Computed values

According to SCAN, Sr2LaTaO6 (space group P21) has a density of 6.62 g/cm3.
At the r²SCAN+rVV10 level, Ge2MoS7 (space group P2) shows a density of 3.38 g/cm3, an energy above the lowest-energy combination of other phases of 39 meV atom⁻¹ and an atomisation energy per atom of 4.06 eV per atom.
At the r2SCAN level, tetragonal Fe<sub>2</sub>Ru<sub>3</sub>Al (space group No. 123) shows a density of 9.33 g/cm3, an energy above the lowest-energy combination of other phases of 38 meV atom⁻¹, an atomisation energy per atom of 5.52 eV per atom and a D(E<sub>F</sub>) of 0.70 per eV per atom.
At the r²SCAN+rVV10 level, monoclinic ZrNbMoS<sub>5</sub> (space group No. 8) shows a density of 4.89 g/cm3, an energy above the lowest-energy combination of other phases of 10 meV atom⁻¹ and an atomisation energy per atom of 5.65 eV per atom.
At the r²SCAN+rVV10 level, Mg4BAsSe4 (space group Cmc21) shows a density of 4.36 g/cm3, an energy above the lowest-energy combination of other phases of 90 meV atom⁻¹, an atomisation energy per atom of 3.86 eV per atom and a D(E<sub>F</sub>) of 0.01 per eV per atom.
At the r2SCAN level, trigonal SrSnNbN<sub>3</sub> (space group No. 164) shows a density of 5.70 g/cm3, an energy above the lowest-energy combination of other phases of 164 meV atom⁻¹, an atomisation energy per atom of 5.03 eV per atom and a D(E<sub>F</sub>) of 0.27 per eV per atom.
At the r²SCAN+rVV10 level, triclinic MgZrAs<sub>2</sub>Se<sub>6</sub> (space group No. 2) shows a density of 5.04 g/cm3, an energy above the lowest-energy combination of other phases of 15 meV atom⁻¹ and an atomisation energy per atom of 3.83 eV per atom.
At the r2SCAN level, tetragonal BaZr<sub>4</sub>Si<sub>2</sub> (space group No. 123) shows a density of 5.36 g/cm3, an energy above the lowest-energy combination of other phases of 295 meV atom⁻¹, an atomisation energy per atom of 5.29 eV per atom and a D(E<sub>F</sub>) of 0.68 per eV per atom.
According to r2SCAN, BeB2O4 (space group Pc) has a density of 3.20 g/cm3, an energy above the lowest-energy combination of other phases of 37 meV atom⁻¹ and an atomisation energy per atom of 6.60 eV per atom.
At the r2SCAN level, monoclinic V<sub>2</sub>ZnSi<sub>3</sub> (space group No. 5) shows a density of 5.44 g/cm3, an energy above the lowest-energy combination of other phases of 80 meV atom⁻¹, an atomisation energy per atom of 4.47 eV per atom and a D(E<sub>F</sub>) of 0.55 per eV per atom.
At the r2SCAN level, tetragonal Fe<sub>4</sub>Ni<sub>2</sub>Pt (space group No. 123) shows a density of 10.49 g/cm3, an energy above the lowest-energy combination of other phases of 35 meV atom⁻¹, an atomisation energy per atom of 4.95 eV per atom and a D(E<sub>F</sub>) of 0.70 per eV per atom.
Experimentally, InSb (F-43m) has a cohesive energy of 2.78 eV per atom (enthalpy of atomisation). Experimentally, InSb (zincblende, F-43m) has a density of 5.7751 g/cm³ (300 K). At the r²SCAN+rVV10 level, orthorhombic InSb (space group No. 58) shows a density of 5.61 g/cm3, an energy above the lowest-energy combination of other phases of 93 meV atom⁻¹, an atomisation energy per atom of 2.83 eV per atom and a D(E<sub>F</sub>) of 0.00 per eV per atom.
At the r²SCAN+rVV10 level, ScMnInBi3 (space group P3m1) shows a density of 8.59 g/cm3, an energy above the lowest-energy combination of other phases of 35 meV atom⁻¹, an atomisation energy per atom of 3.28 eV per atom and a D(E<sub>F</sub>) of 0.37 per eV per atom.
At the r²SCAN+rVV10 level, tetragonal Zn<sub>2</sub>SiTe<sub>4</sub> (space group No. 82) shows a density of 5.46 g/cm3, an energy above the lowest-energy combination of other phases of 14 meV atom⁻¹ and an atomisation energy per atom of 2.93 eV per atom.
At the r²SCAN+U+rVV10 level, monoclinic CoSnF<sub>7</sub> (space group No. 14) shows a density of 4.63 g/cm3 and an energy above the lowest-energy combination of other phases of 3 meV atom⁻¹.
According to r²SCAN+U, tetragonal RbFeO<sub>2</sub> (space group No. 138) has a density of 3.89 g/cm3.